## C34H16 in P21/c, -2.25% biaxial strain in the (001) plane, other dimensions held
RS-DDH results
remark: doubtful: the step to a band edge, which was taken from another method's bands, may not hold here
computed energy band gap: 2.61 eV

## lead monotelluride in P6₃/mmc, no. 194
HSE06 results
computed energy band gap: 0.44 eV
lab value: PbTe (Fm-3m): band gap 0.3 eV (298 K)

## Y₃MnAl₃SiGe in P-6, no. 174, no spin
HISS results
computed energy band gap: 0.00 eV

## PdGeS₂Se in C2/m, no. 12, +1.5% biaxial strain in the (010) plane, other dimensions held
HLE17 results
computed energy band gap: 1.44 eV

## C₃H₉ClSn in P2₁/m, no. 11, at 2 GPa
DD-r2SCANH results
computed energy band gap: 7.98 eV

## In₃B₅N₆As₂ in Pmm2, no. 25
r2SCAN+D3(BJ) results
remark: doubtful: it relaxed to a cell whose proportions differ from the given one's by over 8%
computed energy band gap: 0.00 eV

## cobalt palladium nickel silicide (CoPdNiSi₆) in P3m1, no. 156
SCAN results
computed energy band gap: 0.00 eV

## double perovskite Sr2AlTaO6 in Fm-3m
DD-r2SCANH results
computed energy band gap: 6.12 eV

## C₃H₉ClSi in P2₁/m, no. 11
r2SCANh results
computed energy band gap: 7.13 eV

## MgCoGe in P4/nmm
HSE06 results
computed energy band gap: 0.00 eV

## fluorite-type tin(IV) oxide
PBEsol results
remark: doubtful: two programs disagree under PBEsol
computed energy band gap: 0.07 eV
lab value: SnO2 (P42/mnm): band gap 3.47 eV (298 K)

## Rb₂GeBr₂I₂ in I4/mmm, no. 139, +2% biaxial strain in the (001) plane
HSE06 results
computed energy band gap: 1.90 eV

## B2 VRu, +1.2% uniaxial strain along [111]
mBEEF results
computed energy band gap: 0.00 eV
lab value: unstrained VRu (CsCl type, Pm-3m): band gap 0 eV (a metal, no gap)

## BaIrSiO₆ in P312, no. 149
TM results
computed energy band gap: 0.00 eV

## tungsten molybdenum selenide (W₂MoSe₆) in P-6m2, no. 187
r2SCAN+D3(BJ) results
computed energy band gap: 1.11 eV

## cesium rubidium copper antimonide (Cs₄RbCuSb₂) in R-3m, no. 166, -1% uniaxial strain along [1-100]
B3LYP results
computed energy band gap: 1.57 eV